Q: What does r2SCAN+U+rVV10 give for Li2MnBr6 in P-31m?
A: The mean Mn spin moment together with the spin it induces in its surroundings is 3 μ_B.

Task: estimate the r2SCAN+U result for MnTiSb$_2$O$_8$ in Cmmm, no. 65.
Answer: mean Mn spin moment together with the spin it induces in its surroundings 5 μ_B

Q: What does r2SCAN give for NaAg₂IrCl₈ in P2/m, #10?
A: The mean Ag spin moment together with the spin it induces in its surroundings is 0.59 μ_B and the mean Ir spin moment together with the spin it induces in its surroundings is 0.67 μ_B.

Q: What does r2SCAN+rVV10 give for C22H28CoN2O10 in P-1?
A: The mean Co spin moment together with the spin it induces in its surroundings is 3 μ_B.

Task: estimate the r2SCAN+U result for Rb$_3$VF$_6$ in C2/m, no. 12.
Answer: mean V spin moment together with the spin it induces in its surroundings 2 μ_B

Q: What does r2SCAN give for NbMn$_2$P$_{12}$ in C2/c, no. 15?
A: The mean Nb spin moment together with the spin it induces in its surroundings is 0.75 μ_B.

Task: estimate the r2SCAN+rVV10 result for AgRe2O8 in P-1.
Answer: mean Ag spin moment together with the spin it induces in its surroundings 1 μ_B

Q: What does r2SCAN+U give for NaZnCo$_2$F$_8$ in Cmmm, no. 65?
A: The mean Co spin moment together with the spin it induces in its surroundings is 3.5 μ_B.

Task: estimate the r2SCAN result for Sr$_2$LuOsO$_6$ in P2$_1$/c, no. 14.
Answer: mean Os spin moment together with the spin it induces in its surroundings 2.88 μ_B

Q: What does r2SCAN give for Pd$_2$Pt$_3$Ag in P$\bar{3}$m1, no. 164?
A: The mean Pd spin moment together with the spin it induces in its surroundings is 0.50 μ_B.

Q: What does r2SCAN+U+rVV10 give for Rb$_3$Hg$_2$MnCl$_9$ in P$\bar{3}$m1, no. 164?
A: The mean Mn spin moment together with the spin it induces in its surroundings is 5 μ_B.

Task: estimate the r2SCAN+U+rVV10 result for RbYVCl$_6$ in P$\bar{3}$1c, no. 163.
Answer: mean V spin moment together with the spin it induces in its surroundings 3 μ_B

Task: estimate the r2SCAN+rVV10 result for K2NiVS4 in Fddd.
Answer: mean Ni spin moment together with the spin it induces in its surroundings 1 μ_B

Task: estimate the r2SCAN+U+rVV10 result for FeC$_6$O$_4$Cl$_2$·3H$_2$O in C2/c, no. 15.
Answer: mean Fe spin moment together with the spin it induces in its surroundings 4 μ_B

Task: estimate the r2SCAN+U+rVV10 result for CuGeO$_3$ in C2/m, no. 12.
Answer: mean Cu spin moment together with the spin it induces in its surroundings 1 μ_B

Task: estimate the r2SCAN result for RbK₂RuO₄ in I4̄, #82.
Answer: mean Ru spin moment together with the spin it induces in its surroundings 1 μ_B